{"formula": "Mg4STe2Se", "sg": "Pm", "xc": "AM05", "remark": "doubtful: it includes the strain energy of another functional's geometry", "energy of mixing from Mg4STe3 and Mg4SSe3 in the Amm2 structure [meV/atom]": 15.13}